InGaO₃ in R-3, (0001)-oriented surface, film 14.1 angstroms in thickness by PBE → E_vac − E_VBM 6.15 eV
In₂Hf₂O₇ in C2/m, (010)-oriented surface, film 4.5 angstroms in thickness by HSE06@PBE → E_vac − E_VBM 7.80 eV
TiSiO4 in Cmmm, (100) surface, 6.3 Å film by WC → E_vac − E_VBM 7.80 eV
PbS in P6₃mc, (10-10)-oriented surface, film 10.7 angstroms in thickness by PW91 → E_vac − E_VBM 5.01 eV [measured: PbS (Fm-3m): ionisation energy = 5 eV (photoemission threshold)]
InGaAlN₃ in P2₁, (001)-oriented surface, film 14.6 angstroms in thickness by PBE → E_vac − E_VBM 6.04 eV
PbZnO₂ in P2₁/m, (010)-oriented surface, film 5.5 angstroms in thickness by PBEsol → E_vac − E_VBM 5.19 eV
theta-Al₂O₃, (100)-oriented surface, film 5.8 angstroms in thickness by PBEsol → E_vac − E_VBM 7.04 eV
AlN, (0001)-oriented film, ca. 15 Å thick by PBEsol → E_vac − E_VBM 5.41 eV
MgCdTe₂ in P3m1, (11-20)-oriented surface, film 9.2 angstroms in thickness by PBEsol → E_vac − E_VBM 5.67 eV
Ga₂PSb in Pmn2₁, (100)-oriented surface, film 8.3 angstroms in thickness by HSE03 → E_vac − E_VBM 5.39 eV
Zn₆TeS₂Se₃ in C2, (100)-oriented surface, film 11.9 angstroms in thickness by RPBE → E_vac − E_VBM 5.41 eV
alpha-Li₃Sb, (0001)-oriented surface, film 12.5 angstroms in thickness by RPBE+D3 → E_vac − E_VBM 2.94 eV [measured: Li3Sb (α, Na3As type, P63/mmc): ionisation energy = 3.9 eV (photoemissive threshold)]
InGaN₂ in Pmn2₁, (100)-oriented surface, film 5.1 angstroms in thickness by HSE06@PBE → E_vac − E_VBM 6.13 eV
2H-InAs, (10-10)-oriented surface, film 14.9 angstroms in thickness by WC → E_vac − E_VBM 4.85 eV [measured: InAs (F-43m): ionisation energy = 5.3 eV (photoemission threshold)]
SiH in P-3m1, 2D slab, 1 ML by r²SCAN+D3(BJ) → E_vac − E_VBM 5.28 eV
BiSbSe3 in R3m, sheet, 1 layer by PBEsol+D3 (remark: doubtful) → E_vac − E_VBM 5.69 eV
orthorhombic perovskite LaScO₃, (001)-oriented surface, film 5.6 angstroms in thickness by PBEsol → E_vac − E_VBM 5.60 eV
zinc-blende AlAs in F-43m, (110) surface, 6.1 Å film by r2SCAN → E_vac − E_VBM 5.61 eV [measured: AlAs (F-43m): ionisation energy = 6 eV]
SnO in Pmn2₁, 2D slab, 2-layer by HSE06@PBE → E_vac − E_VBM 5.78 eV [measured: SnO (P4/nmm): ionisation energy = 4.65 eV (film, p-type, measured in air, photoelectron spectroscopy in air)]
Li₂CdZnP₂ in R3m, (11-20)-oriented surface, film 4.2 angstroms in thickness by WC → E_vac − E_VBM 4.05 eV
Mo₃SSe₄Te in Cm, 2D slab, 1 ML by PBE+D3(BJ) (remark: doubtful) → E_vac − E_VBM 5.53 eV
CaC2-II in C2/c, (010) surface, 4.1 Å film by HSE06@PBE → E_vac − E_VBM 6.73 eV
HfSn₃O₈ in Cmmm, (010)-oriented surface, film 10.3 angstroms in thickness by r2SCAN → E_vac − E_VBM 7.47 eV
Pb₂ZrTiO₆ in Amm2, (010)-oriented surface, film 16.0 angstroms in thickness by HSEsol → E_vac − E_VBM 6.21 eV
CuPt-ordered In₂AsSb, (11-20)-oriented surface, film 6.7 angstroms in thickness by PBEsol → E_vac − E_VBM 4.75 eV
CsKF₂ in P4/mmm, (110)-oriented surface, film 11.7 angstroms in thickness by HSE06@PBE → E_vac − E_VBM 6.94 eV
GaAlO₃ in R3c, (11-20)-oriented surface, film 4.9 angstroms in thickness by PBEsol → E_vac − E_VBM 6.84 eV
AgP2 in P21/c, (001) surface, 14.2 Å film by PBE → E_vac − E_VBM 5.17 eV
Sr2HfTiO6 in I4/m, (100) surface, 5.6 Å film by PBE → E_vac − E_VBM 5.33 eV
CsKBr₂ in R-3m, (11-20)-oriented surface, film 7.5 angstroms in thickness by PBE+D3(BJ) → E_vac − E_VBM 5.17 eV
Sn3GeS8 in P2/m, sheet, 1 layer by rev-vdW-DF2 → E_vac − E_VBM 6.78 eV
ZnO, (10-10)-oriented film, ca. 11 Å thick by PBE0@PBE → E_vac − E_VBM 7.77 eV